Computed values

Compound & Space group & System & Theory & Remark & Result \\
\hline
tetragonal Fe$_{6}$CoPt & P4/mmm & Mn$_{Fe}$ defect (site 3 of 3), 16.7% Mn doping & DFT-r2SCAN & - & electronic density of states near the Fermi level (within about 0.4 eV) 0.541 states/eV per atom; spin polarization ratio near the Fermi energy -53.22 %; total spin moment m$_{s}$ of the cell 20.33 μB; largest local magnetic moment (spin contribution) 3.522 μB \\
cubic Fr$_{2}$TeCl$_{6}$ & Fm$\bar{3}$m & - & DFT-r2SCAN & - & V/N 33.9 Å^3/atom \\
YIn7 & Fm-3m & Tl substituting for In (next to 10 In and 2 Y), 1 in 28 & DFT-r2SCAN & - & unit cell dimension a 9.377 Å; average distance from the dopant site to its 12 nearest neighbors 3.339 Å; per-atom volume change ΔV/V$_{0}$ 0.361 % \\
tetragonal calcium molybdenum oxide & I4$_{1}$/amd & Nb$_{Mo}$ defect, 1/6 substitution & r2SCAN+rVV10 & - & ΔE$_{sub}$ 1.02 eV \\
rhombohedral Sr$_{4}$IrO$_{6}$ & R$\bar{3}$c & Sn$_{Ir}$ defect, 1/4 substitution & optB88-vdW & - & total spin moment m$_{s}$ of the cell 2.999 μB; largest local magnetic moment (spin contribution) 0.650 μB \\
monoclinic Al$_{2}$AsSb & Cm & Se$_{Sb}$ defect (site 1 of 3), 1/8 substitution & DFT-HSE06 & - & electronic density of states near the Fermi level (within about 0.4 eV) 0.207 states/eV per atom \\
(010) monoclinic Be$_{2}$ZnSe$_{3}$ surface & Cc & slab thickness = 16.9 Å & BEEF-vdW & - & VBM depth below vacuum 6.03 eV \\
Sr2Cu & I4/mcm & (101) surface, 10.3 Å film & DFT-HSE06 & doubtful: the cells may differ in a second way, such as a distortion that only some of them made, so their differences needn't come from the stated change & work function 2.54 eV \\
wolframite-type GaTaO4 & P2/c & (001) surface, 7.4 Å film & DFT-HSE06 & - & calculated smallest direct gap 4.651 eV \\
NbWS2Te2 & - & Se substituting for S (next to 2 Nb and 1 W) in a sheet, 1 in 12 & DFT-HSE06 & doubtful: the cells may differ in a second way, such as a distortion that only some of them made, so their differences needn't come from the stated change & electronic density of states near the Fermi level (within about 0.4 eV) 0.285 states/eV per atom \\
NiZnGa & P42/mmc & - & MACE-MPA-0 (machine-learned potential) & - & incompressibility 98 GPa \\
monoclinic Li$_{5}$GaS$_{4}$ & P2$_{1}$/m & I$_{S}$ defect (site 1 of 3), 1/16 substitution & DFT-HSE06 & - & calculated largest energy gap near the Fermi level 2.322 eV; calculated energy separation between the highest filled and lowest empty states 1.066 eV; total spin moment m$_{s}$ of the cell 1 μB; largest local magnetic moment (spin contribution) 0.249 μB \\